HSE06 gives the RuGa3(0 0 1) surface [P4_2/mnm] (terminated by RuGa over Ga, from the bulk band edges) a conduction band minimum below the vacuum level of 3.88 eV.
HSE06 predicts that a defect pair of a nitrogen-for-oxygen substitution and an oxygen vacancy in tetragonal GeO2 has a binding energy (positive if bound) for (N_O-V_O)^{2+} from N_O^{0} + V_O^{2+} of 0.44 eV, a binding energy (positive if bound) for (N_O-V_O)^{+} from N_O^{-} + V_O^{2+} of 1.42 eV and a binding energy (positive if bound) for (N_O-V_O)^{-} from N_O^{-} + V_O^{0} of 0.38 eV.
r2SCAN with HSE06 band edges gives an oxygen vacancy in tetragonal zircon BiVO4 [I4_1/amd] (remark: further charges may be stable) a number of unpaired spins in charge state +2 of 0.00, a number of unpaired spins in charge state +1 of 1 and a number of unpaired spins in charge state 0 of 0.00.
DD-RSH-CAM gives a selenium vacancy in Zn2SeS [P-4m2] a (2+/0) charge transition level above the VBM of 1.77 eV, a (2+/0) charge transition level below the CBM of 1.61 eV, a (0/-) charge transition level above the VBM of 2.84 eV, a (0/-) charge transition level below the CBM of 0.54 eV, a (-/2-) charge transition level above the VBM of 3.02 eV and a (-/2-) charge transition level below the CBM of 0.36 eV.
r2SCAN with HSE06 band edges predicts that a nickel-for-zinc substitution in CdZnS2 [P-4m2] has a (+/0) charge transition level above the VBM of 0.42 eV, a (+/0) charge transition level below the CBM of 2.12 eV, a (0/-) charge transition level above the VBM of 2.24 eV and a (0/-) charge transition level below the CBM of 0.30 eV.
r²SCAN predicts that the (10-2) surface of Na2Si2O5 [P21/c] (ending in O over O and Si) has a surface energy γ of 1.26 J/m2.
r²SCAN gives the Cd3SiO5(1 0 0) surface [P4/nmm] (terminated by a half layer of Cd over O, from the bulk band edges) a conduction band minimum below the vacuum level of 4.35 eV.
r2SCAN+U gives the BaFeF4(1 0 0) surface [Cmc2_1] (terminated by a half layer of BaFeF4 over BaFeF4) a surface energy γ of 0.60 J/m2.
r²SCAN predicts that the CaCoN(0 0 1) surface [P4_2/mmc] (terminated by a half layer of Ca over CoN, from the bulk band edges) (remark: The ionisation energy lies outside the usual range, so it may be wrong) has an ionization energy of 1.27 eV.
r²SCAN gives the (010) surface of Sr2Sc2(B2O5)(BO3)2 [P-1] (ending in O over SrO, from the bulk band edges) a conduction band minimum below the vacuum level of 1.46 eV.
r2SCAN with HSE06 band edges gives the hydrogen interstitial in Al6C3N2 [R-3m] (in the growth that favours it most) (remark: further charges may be stable) a charge-state +1 formation energy (E_F at the VB maximum) of 0.40 eV and a charge-state -1 formation energy (E_F at the VB maximum) of 1.27 eV.
r²SCAN gives the LiMgInMo3O12(0 1 0) surface [P-1] (terminated by O over 2 O and Mo) a position of filled surface states above the valence band edge of 0.90 eV and a mean tensile surface stress (τ_11 + τ_22)/2 of 1.1 N/m.
HSE06 gives the NiNb2O6(1 0 0) surface [P4_2/mnm] (terminated by 3 O over NiNb2, from the bulk band edges) a conduction band minimum below the vacuum level of 5.30 eV.
r²SCAN gives a neutral mercury vacancy in Mg4HgS5 [R3m] (Hg-rich) an E_form of 2.32 eV.
HSE06 gives the (001) surface of K3HSe2O8 [C2/c] (ending in half a plane of K over K and 2 O, from the bulk band edges) a conduction band minimum below the vacuum level of 1.18 eV.
r²SCAN gives the ZnPdGaO4(1 1 0) surface [C2/m] (terminated by Pd over Zn) an electron work function of 3.27 eV.
r²SCAN predicts that the NbFe6Al5(0 1 1) surface [Immm] (terminated by a half layer of Al over Fe, Al, Fe and Al) has a mean tensile surface stress (τ_11 + τ_22)/2 of 0.9 N/m.
HSE06 predicts that the (100) surface of Pt3V2S8 [Pbam] (ending in S over Pt, S, S, V and S, from the bulk band edges) has an ionization energy of 5.45 eV.
r2SCAN+rVV10 with HSE06 band edges gives Ba on Sb's site in Ba2GeSb4S10 [P42/mbc] (site 8h at 0.04 0.84 0, in the growth that favours it most) a defect formation energy E^f for a mid-gap Fermi level of 0.71 eV.
r²SCAN predicts that the BaAl2O4(0 1 0) surface [P2_12_12_1] (terminated by Ba2O2 over 2 Al and, on the other side, terminated by 2 Al over 2 O, pattern: 1 of 2 that end so) has a surface energy averaged over both terminations of 1.22 J/m2, a position of filled surface states above the valence band edge of 0.88 eV and a mean direction-averaged surface stress (tensile positive) of -0.1 N/m.
r²SCAN predicts that the (010) surface of Ca2PtO4 [Pbam] (ending in O over Pt, from the bulk band edges) has an ionization energy of 5.92 eV.
r²SCAN predicts that the wittichenite BiCu3S3(0 0 1) surface (terminated by Cu over S, from the bulk band edges) has an ionization energy of 5.21 eV. When BiCu3S3 (P212121) is measured, the ionisation energy is 4.98 eV (XPS).
HSE06 gives In2Se5 [Cc] a computed energy band gap of an isolated layer of 2.43 eV.
r2SCAN with HSE06 band edges gives a nitrogen-for-oxygen substitution in double perovskite La2MgGeO6 a number of unpaired spins in charge state +3 of 0.00, a number of unpaired spins in charge state +2 of 1, a number of unpaired spins in charge state +1 of 0.00, a number of unpaired spins in charge state 0 of 1 and a number of unpaired spins in charge state -1 of 0.00.
HSE06 predicts that Ag vacancy in Ag2PO3F [C2/c] (site 4a at 0 0 0) (remark: further charges may be stable) has a (0/-) charge transition level above the VBM of 0.63 eV and a (0/-) charge transition level below the CBM of 2.04 eV.
r2SCAN+U+rVV10 gives the CrF4(1 1 0) surface [C2/c] (terminated by F over F, F, F, F and F, from the bulk band edges) a conduction band minimum below the vacuum level of 8.07 eV.
r2SCAN+rVV10 predicts that a random alloy of Cu0.5Ag0.5AlTe2 [I-42d] has a volume of 28.6 Å^3/atom.
r²SCAN gives the (1 0 0) facet of vasilite (Pd16S7) (terminated by a half layer of Pd over 2 Pd and 2 S) an electron work function of 4.74 eV.
r2SCAN with HSE06 band edges gives a selenium vacancy in Mg3SeS2 [Immm] (remark: further charges may be stable) a number of unpaired spins in charge state +2 of 0.00, a number of unpaired spins in charge state +1 of 1 and a number of unpaired spins in charge state 0 of 0.00.
DD-RSH-CAM gives Nb on Te's site in β-TeO2 [Pbca] (remark: further charges may be stable) a (+/-) charge transition level above the VBM of 2.93 eV and a (+/-) charge transition level below the CBM of 1.12 eV.
r2SCAN+rVV10 with HSE06 band edges predicts that a fluorine-for-selenium substitution in Rb2CuTaSe4 [Fddd] has a (+/0) charge transition level above the VBM of 1.70 eV, a (+/0) charge transition level below the CBM of 1.21 eV, a (0/-) charge transition level above the VBM of 2.46 eV and a (0/-) charge transition level below the CBM of 0.44 eV.
RPA+ on HSE06's orbitals predicts that hafnium diffusion via vacancies in monoclinic HfO2 (charge state -4) (remark: not checked against measurements) has a migration energy for a single jump over the shortest distance (3.31 Å) of 2.30 eV.